Computed values

## Y in place of Hf at the 180° domain wall on (010) in polar orthorhombic (Pca21) HfO2, with the tetragonal pattern kept and the polar layers in register, at -1% biaxial strain across the polar axis, charge -1, defect at (0, 0, 0) of the non-polar parent's cell, one defect per 53 Å² of wall
r²SCAN+rVV10 results
shortest bond of Y (at its best place at the wall): 2.19 Å
Bader charge of Y (at its best place at the wall): 2.25 e
shortest bond of Y (in its preferred domain): 2.14 Å
Bader charge of Y (in its preferred domain): 2.24 e

## Y in place of Al at the 180° domain wall on (21-30) in wurtzite AlN, an IDB* with a kink every 2½ cells, whose step moves those kinks, at +2% biaxial strain across the polar axis, charge 0, one defect per 82 Å² of wall
r²SCAN+rVV10 results
shortest bond of Y (at its best place at the wall): 2.18 Å
Bader charge of Y (at its best place at the wall): 1.99 e
shortest bond of Y (in its preferred domain): 2.18 Å
Bader charge of Y (in its preferred domain): 1.99 e